Calculated properties

Q: What does G0W0 with spin-orbit coupling give for Ge2TeS (Pmc21)?
A: The computed band gap is 1.13 eV.